zinc-blende AlP (F-43m), Sb on Al's site, charge +2, no free-carrier scattering, 1e20 defects/cm³ by r2SCAN + T-matrix and Boltzmann transport (remark: this method missed its lab check on dopants that give free carriers; the defect's scattering is probably a little low) → loss of lattice thermal conductivity (LTC) at 300 K 60 %, added lattice thermal resistivity Δ(1/κ_L) at 300 K 14 m K/kW